Simulation summary

## amorphous Ga-Zn-O with Ga:Zn = 5:1, Ga atom (with a share of the trapped electrons; neighbours O at 1.90, 1.91, 1.94 and 2.24 Å; nearest metal Ga at 2.76 Å; 1.72 Å from the defect) at an O vacancy with one H 2.4 Å away (charge -1; as H on metal; the missing O was bonded to 3 Ga; the metals nearest to the vacant site are Ga at 1.5 Å, Ga at 1.7 Å, Ga at 2.1 Å, Ga at 3.1 Å and Zn at 3.4 Å)
r2SCAN meta-GGA results
remark: a learned potential made the glass; metals trap two of the electrons
increase in s-electron count within the atomic sphere relative to the same atom without the defect: 0.07

## tetragonal InAlP2 (P-4m2, no. 115), W on the Al site (W_Al)
G0W0@r2SCAN + r2SCAN relaxation energies results
remark: spin-orbit coupling matters here, and is left out; less sure for a partly filled d or f shell; not converged with the cell's size; not checked against measurements
(0/−1) acceptor level above the valence band: 2.00 eV

## clean (100) facet of ZrN, ordered monolayer of the phosphonic acid C4H11O3P (R-PO(OH)2 → RPO3H* + ½ H2, R = butyl), 3.18 molecules per nm², 1 per cell
rev-vdW-DF2 results
tail gauche bond count: 0 per cell
⟨N_bonds⟩ (molecule–surface): 2 per molecule
average O–Zr bond length (molecule–surface): 2.22 Å

## clean Ir(111), C atom (bonded to 3 H and C; one of 6 alike) of intact adsorbed W(NtBu)2(NMe2)2, coverage 0.63 per nm²
PBEsol ΔSCF on r2SCAN+rVV10 geometries results
remark: not checked against measurements; a charge-transfer final state, so the main line may lie higher
core-level C 1s binding-energy shift (relative to C bonded to 3 H and C in gaseous W(NtBu)2(NMe2)2, after adding the adsorbate-free surface's work function): 0.62 eV